Calculated properties

## Fe2La3Ge2 (Immm, No. 71)
r²SCAN results
density: 6.848 g/cm³
mean distance to the nearest neighbour: 2.588 Å
lattice constant a: 4.256 Å
lattice constant b: 4.510 Å
lattice constant c: 17.02 Å
mean distance from the Fe site to its 3 nearest neighbours: 2.295 Å

## Pd2PtAl5 (I4/mmm, No. 139)
GGA-PBEsol results
remark: without LO-TO splitting
highest zone-center phonon frequency: 355 cm⁻¹

## Y2PdMn3Ga4 (P-4m2)
HSE results
density of states within about 0.2 eV of the Fermi level: 0.352 states/eV per atom
spin polarisation near the Fermi level: 14.12 %
largest spin moment on one atom: 4.336 μB

## MgSn2O3 (C2/m), -3% biaxial strain in the (001) plane, other dimensions held
r²SCAN+D3(BJ) results
mean electron effective mass: 0.56 electron masses

## BaNbAs2 (P63/mmc)
SevenNet-l3i5 (machine-learned potential) results
formation energy: -0.74 eV per atom

## Cu2SrGeS4 (P3221, No. 154)
MS2 results
computed band gap: 1.41 eV
measured: Cu2SrGeS4 (trigonal): band gap = 2.8 eV

## AgRuF6 (P-31c, No. 163), P = 5 GPa
B1WC results
largest spin moment on one atom: 2.136 μB

## Nb3HfC2P2 (P3m1, No. 156)
GGA-PBEsol results
density of states within about 0.2 eV of the Fermi level: 0.244 states/eV per atom